First-principles data

[r2SCAN shifted to the HSE06 gap] BaAl₂Si₃O₄N₄ in Cmc2₁: absorption threshold for vertical transitions at α = 1 μm⁻¹ = 5.98 eV, calculated onset–gap separation (E_onset − E_gap) = 1.02 eV, absorption threshold for vertical transitions at α = 10 μm⁻¹ = 6.66 eV, direct absorption coefficient at 589 nm = 0.00 per μm, maximum theoretical PV efficiency for a 0.5-micrometer-thick absorber (direct absorption only) = 0.0 %